Calculated properties

According to r²SCAN, YScIn2N4 [P4mm, No. 99] (under uniaxial strain of -3% in the [001] direction, other dimensions fixed) has an energy relative to the unstrained cell of 13.24 meV/atom and a uniaxial stress, positive in tension of -11.26 GPa.